Calculated properties

Within GGA-PBEsol, the band of the Si-O stretch of OH bonded to Si (mixed with the bend of OH bonded to Si; motion of the slab's own bonds; 9 modes per cell) at the reacting site before the step O-SiMe3* + AlCl3 → O-AlCl2* + SiMe3Cl (earlier: SiMe3(NMe2) binds at O-H and loses NMe2 as HNMe2) on hydroxylated (101) face of α-cristobalite SiO2 with 4.9 OH nm⁻² present as single silanols (cell area 1.6 nm²) (remark: such values missed their lab check in r2SCAN+rVV10) is found to have a harmonic wavenumber (intensity-weighted mean) of 908 cm-1.